DFT results

DFT (r2SCAN) predicts that cementite-type CCr3(010) surface (16.5 Å slab) has a work function of 4.21 eV.